First-principles data

O vacancy with added H near the amorphous SiO2/amorphous InGaZnO4 interface (model 2), 1.8 Å deep in a-SiO2, measured from interface 2 / r2SCAN (remark: one site in one model; shallow levels aren't counted; the passivant doesn't stay bonded at the defect; includes a wider rearrangement of the stack; its depth differs with its charge) / stable charge with the Fermi level at the VBM of amorphous InGaZnO4 3 e / stable charge with the Fermi level at the CBM of amorphous InGaZnO4 1 e
V_O + 2 H near the a-Al2O3/a-InGaZnO4 interface, 1.2 Å deep in a-Al2O3, measured from interface 1 / HISS (remark: one site in one model; shallow levels aren't counted; the passivant doesn't stay bonded at the defect; includes a wider rearrangement of the stack; its depth differs with its charge) / stable charge with the Fermi level at the VBM of amorphous InGaZnO4 4 e / stable charge with the Fermi level at the CBM of amorphous InGaZnO4 2 e
silicon substituting for hafnium near the interface of amorphous HfO2 on amorphous InGaZnO4, z = 2.5 Å into a-HfO2 (z = 0 at interface 2), bonding neighbors: 6 O / TASK (remark: one site in one model; shallow levels aren't counted; includes a wider rearrangement of the stack) / stable charge with the Fermi level at the VBM of amorphous InGaZnO4 2 e / stable charge with the Fermi level at the CBM of amorphous InGaZnO4 0.00 e